Calculated properties

* YBe2B4O8(BO3) [Pna21], (301) surface: DFT-r2SCAN (remark: may be polar) surface energy 1.48 J/m2